We ran PBEsol, for one domain at 0 K on CsF2NbO2 (space group Pc, no. 7) and found that its absolute c-axis piezoelectric strain coefficient d_33 is 129.2 pC/N.
We ran r2SCAN+U, for one domain at 0 K on LiNbO3-type FeO3Sc (space group R3c, no. 161) and found that its absolute c-axis piezoelectric strain coefficient d_33 is 5.2 pC/N.
When Sr2Nb2O7 (space group Ima2) is calculated with r2SCAN, for one domain at 0 K, the absolute c-axis piezoelectric strain coefficient d_33 is 13.6 pC/N.
We ran r2SCAN, for one domain at 0 K on Hf3GeO8 (space group I-42m) and found that its absolute c-axis piezoelectric strain coefficient d_33 is 0.0 pC/N.
When NaIO3 (space group R3c) is calculated with r2SCAN, for one domain at 0 K, the absolute c-axis piezoelectric strain coefficient d_33 is 24.3 pC/N.
We ran r2SCAN, for one domain at 0 K on boron nitride (space group P-6m2, no. 187) and found that its absolute c-axis piezoelectric strain coefficient d_33 is 0.0 pC/N.
We ran r2SCAN, for one domain at 0 K on NaCuSiS3 (space group Cc) and found that its absolute c-axis piezoelectric strain coefficient d_33 is 6.6 pC/N.
We ran r2SCAN, for one domain at 0 K on LiCaCuSiS4 (space group Pc) and found that its absolute c-axis piezoelectric strain coefficient d_33 is 18.8 pC/N.
We ran r2SCAN, for one domain at 0 K on LiAl4O5(OH)3 (space group R3m) and found that its absolute c-axis piezoelectric strain coefficient d_33 is 20.9 pC/N.
When Li2N4WZr (space group Pc, no. 7) is calculated with r2SCAN, for one domain at 0 K, the absolute c-axis piezoelectric strain coefficient d_33 is 26.4 pC/N.
We ran r2SCAN, for one domain at 0 K on Li2NaO4P (space group Pmn21, no. 31) and found that its absolute c-axis piezoelectric strain coefficient d_33 is 7.2 pC/N.
When CdRaS4Si (space group Ama2, no. 40) is calculated with r2SCAN+rVV10, for one domain at 0 K, the absolute c-axis piezoelectric strain coefficient d_33 is 1.1 pC/N.
When ScAl14N15 (space group Cmc21) is calculated with r2SCAN, for one domain at 0 K, the absolute c-axis piezoelectric strain coefficient d_33 is 6.7 pC/N.
We ran r2SCAN, for one domain at 0 K on tetragonal lithium metaborate and found that its absolute c-axis piezoelectric strain coefficient d_33 is 0.0 pC/N.
We ran r2SCAN, for one domain at 0 K on KNa5(PO4)2 (space group P21) and found that its absolute c-axis piezoelectric strain coefficient d_33 is 0.0 pC/N.